First-principles data

Calculations on F on O's site in a stack of amorphous HfO2 between W(110) electrodes with 6.2 more O per nm² (1.6 Å from the electrode's outer plane at interface 1, at a site bonded to 1 Hf + 2 W, 8.8×10¹³ per cm²) with HSE06 (remark: one site in one model) yield a number of Bader electrons that the electrode gains from the defect of 0.49 and a Bader charge of the F atom of -0.81 e.
With LAK, we obtain for Al on Hf's site in a stack of amorphous HfO2 between TiN(001) electrodes with 5.2 more O per nm² (3.1 Å from the electrode's outer plane at interface 1, in the amorphous HfO2, at a site bonded to 1 N + 7 O, 8.6×10¹³ per cm²) (remark: one site in one model; the defect moves or rebonds away from this site) a number of Bader electrons that the electrode gains from the defect of -0.28 and a Bader charge of the Al atom of 2.60 e.
With PBEsol, we obtain for the Al_Zr defect in a TiN(111)/orthorhombic Hf$_{0.5}$Zr$_{0.5}$O$_2$/TiN(111) capacitor (z = 2.8 Å from the electrode's outer plane, interface 1, 6 O coordination, 6.3×10¹³ cm⁻²) (remark: one site in one model) a number of Bader electrons that the electrode gains from the defect of -0.36 and a Bader charge of the Al atom of 1.60 e.
With PBEsol, we obtain for interstitial Cl in a TiN(001)/m-ZrO$_2$(010)/TiN(001) stack with an excess of 5.5 O per nm² (N = 9.2×10¹³ cm⁻², 2.3 Å from the electrode's outermost plane at interface 1) (remark: one site in one model) a number of Bader electrons that the electrode gains from the defect of -0.50 and a Bader charge of the Cl atom of -0.61 e.
With LAK, we obtain for Mg replacing Al in the Mo(110) / a-Al$_2$O$_3$ / Mo(110) stack with 6.2 O atoms per nm² in excess (z = 2.5 Å from the electrode's outer plane, interface 1, 5 O coordination, 8.9×10¹³ cm⁻²) (remark: one site in one model) a number of Bader electrons that the electrode gains from the defect of -0.41 and a Bader charge of the Mg atom of 1.74 e.